Simulation summary

Calculations on the aqueous conversion of [In(C3H4N2)(OH)(H2O)4]²⁺ (octahedral, singlet, ligand bound by 1 ring N, protonated at ring N) to [In(C3H4N2)(OH)(H2O)5]²⁺ (pentagonal bipyramidal, singlet, ligand bound by 1 ring N, protonated at ring N) (balanced by liquid water; ligand, in any protonation state: pyrazole) with r2SCAN-D4/SMD//B3LYP-D4 with no outer waters (remark: not checked against measurements) yield a ΔG°(25 °C) of 14.5 kJ mol⁻¹.
Calculations on the aqueous conversion of [Y(OH)3(H2O)4] (capped octahedral, singlet) to [Y(OH)3(H2O)3] (octahedral, singlet) (any H2O consumed or released counted as liquid water) with r2SCAN-D4/SMD//B3LYP-D4 with no outer waters (remark: not checked against measurements) yield a ΔG°(25 °C) of -12.6 kJ mol⁻¹.
With r2SCAN-D4/SMD//B3LYP-D4 with no outer waters, we obtain for the aqueous conversion of [Zr(C2O4)(H2O)6]²⁺ (dodecahedral, singlet, ligand bound by 2 carboxyl O) to [Zr(C2HO4)(OH)(H2O)4]²⁺ (pentagonal bipyramidal, singlet, ligand bound by 2 carboxyl O, protonated at carboxyl O) (balanced by liquid water; ligand, in any protonation state: oxalate) (remark: not checked against measurements) a ΔG°(25 °C) of 26.2 kJ mol⁻¹.
With ωB97M-V/SMD//B3LYP-D4 with no outer waters, we obtain for the aqueous conversion of [TiO(HPO4)(H2O)4] (distorted octahedral, singlet, ligand bound by 1 phosphoryl O, protonated at phosphoryl O) to [Ti(H2PO4)(OH)3(H2O)2] (octahedral, singlet, ligand bound by 1 phosphoryl O, protonated at phosphoryl O ×2) (balanced by liquid water; ligand, in any protonation state: phosphate) (remark: not checked against measurements) a ΔG°(25 °C) of -3.3 kJ mol⁻¹.
Calculations on the aqueous conversion of [Ta(H2PO4)2(OH)3(H2O)] (octahedral, singlet, ligand bound by 2 phosphoryl O, protonated at phosphoryl O ×4) to [Ta(H2PO4)2(OH)3] (octahedral, singlet, ligand bound by 3 phosphoryl O, protonated at phosphoryl O ×4) (balanced by liquid water; ligand, in any protonation state: phosphate) with PBE0-D3(BJ)/SMD//B3LYP-D4 with no outer waters (remark: not checked against measurements) yield a ΔG°(25 °C) of 24.7 kJ mol⁻¹.
Calculations on the aqueous conversion of [Co(C2O4)2(H2O)2]²⁻ (octahedral, quartet, ligand bound by 4 carboxyl O) to [Co(C2O4)2(H2O)3]²⁻ (octahedral, quartet, ligand bound by 3 carboxyl O) (balanced by liquid water; ligand, in any protonation state: oxalate) with PBE0-D3(BJ)/SMD//B3LYP-D4 with no outer waters (remark: not checked against measurements) yield a ΔG°(25 °C) of 27.1 kJ mol⁻¹.
With LC-ωPBE-D3(BJ)/SMD//B3LYP-D4 with no outer waters, we obtain for the aqueous conversion of [Cu(C2H4NO2)(H2O)] (distorted T-shaped, singlet, ligand bound by 1 amine N and 1 carboxyl O) to [Cu(C2H4NO2)(H2O)3] (seesaw, singlet, ligand bound by 1 amine N) (balanced by liquid water; ligand, in any protonation state: glycinate) (remark: not checked against measurements) a ΔG°(25 °C) of 32.2 kJ mol⁻¹.
With LC-ωPBE-D3(BJ)/SMD//B3LYP-D4 with no outer waters, we obtain for the aqueous conversion of [CeCl2(H2O)6]²⁺ (square antiprismatic, singlet) to [CeCl2(H2O)5]²⁺ (pentagonal bipyramidal, singlet) (any H2O consumed or released counted as liquid water) (remark: not checked against measurements) a ΔG°(25 °C) of 8.4 kJ mol⁻¹.
Calculations on the aqueous conversion of [Fe(C2H7O7P2)(H2O)4]²⁺ (octahedral, sextet, ligand bound by 2 phosphoryl O, protonated at alcohol O and phosphoryl O ×3) to [Fe(C2H7O7P2)(H2O)5]²⁺ (octahedral, sextet, ligand bound by 1 phosphoryl O, protonated at alcohol O and phosphoryl O ×3) (balanced by liquid water; ligand, in any protonation state: 1-hydroxyethane-1,1-diphosphonate) with PBE0-D3(BJ)/SMD//B3LYP-D4 with no outer waters (remark: not checked against measurements) yield a ΔG°(25 °C) of 4.8 kJ mol⁻¹.
With PBE0-D3(BJ)/SMD//B3LYP-D4 with no outer waters, we obtain for the aqueous conversion of [Zn(H2O)6]²⁺ (octahedral, singlet) to [Zn(H2O)5]²⁺ (trigonal bipyramidal, singlet) (any H2O consumed or released counted as liquid water) (remark: not checked against measurements) a ΔG°(25 °C) of 12.4 kJ mol⁻¹.
Calculations on the aqueous conversion of [Cu(C2H4NO2)2]⁻ (distorted T-shaped, singlet, ligand bound by 2 amine N and 1 carboxyl O) to [Cu(C2H4NO2)2]⁻ (seesaw, singlet, ligand bound by 2 amine N and 2 carboxyl O) (ligand, in any protonation state: glycinate) with r2SCAN-D4/SMD//B3LYP-D4 with no outer waters (remark: not checked against measurements) yield a ΔG°(25 °C) of -2.6 kJ mol⁻¹.
Calculations on the aqueous conversion of [WO2(C6H5O3)(OH)(H2O)] (distorted octahedral, singlet, ligand bound by 1 carbonyl O and 1 phenolic O) to [WO2(C6H5O3)(OH)] (trigonal bipyramidal, singlet, ligand bound by 1 carbonyl O and 1 phenolic O) (balanced by liquid water; ligand, in any protonation state: maltolate) with r2SCAN-D4/SMD//B3LYP-D4 with no outer waters (remark: not checked against measurements) yield a ΔG°(25 °C) of 11.8 kJ mol⁻¹.